Simulation summary

Crystal	Symmetry	Functional	Calculated band gap [eV]
Cs3OSb	P-4m2	HSE06	0.98